First-principles data

Crystal & Space group & Functional & Average distance d$_{avg}$ from Hg to the 4 nearest atoms [Å] \\
\hline
monoclinic MgHg$_2$ZnO$_4$ & #8 & DFT (r2SCAN) & 2.270 \\
triclinic Pb$_4$CdHgS$_4$Se$_2$ & #1 & DFT (r2SCAN) & 2.655 \\
CdHg3Se3Te & Cm & DFT (r2SCAN) & 2.717 \\
BeHg3S2Se2 & Fmm2 & DFT (r2SCAN) & 2.625 \\